DFT results

monoclinic Fe5Li5O12V2 in #5 was studied in PBE+U, where its highest spin moment of any atom equals 4.260 Bohr magnetons.

Within PBE, cubic B6Hf2Ni21 in #225 is found to have a highest spin moment of any atom of 0.000 Bohr magnetons.